Calculated properties

SrMgGa3 [I-4m2] | DFT-r2SCAN | mean Bader basin volume (Sr) 19.8 Å³ | mean Bader basin volume (Mg) 7.3 Å³ | mean Bader basin volume (Ga) 27.6 Å³
hexagonal TbGa3 [P63/mmc, no. 194] | DFT-r2SCAN | mean Bader basin volume (Tb) 17.8 Å³ | mean Bader basin volume (Ga) 19.6 Å³